compound & case & functional & remark & quadrupole interaction constant C_Q of the ⁷¹Ga nucleus [MHz] \\
\hline
amorphous In-Ga-O with In:Ga = 1:5 & Ga atom (bonded to 6 O; 3.51 Å from the defect) at interstitial H (charge -1; as a hydroxyl; nearest metals Ga at 2.5 Å, Ga at 2.5 Å, Ga at 2.6 Å, Ga at 2.6 Å and Ga at 3.0 Å) & LAK on r2SCAN geometries & such values missed their lab check; a learned potential made the glass; metals trap two of the electrons, and in HSE06 such forms are almost never as stable as charge +1 & -28.7 \\